Calculated properties

Q: What does r2SCAN give for ScCa2BiO6 in R3 (+2.25% shear strain between [0001] and [11-20])?
A: The strain-induced change in total energy is 1.536 meV atom⁻¹ and the τ_shear is 1.654 GPa.

Q: What does MACE-MPA-0 (machine-learned potential) give for Co2HfSi2 in I4/mmm (+2.4% shear strain between [100] and [001])?
A: The softest optical mode frequency at q = 0 (negative if unstable) is 97.88 cm-1.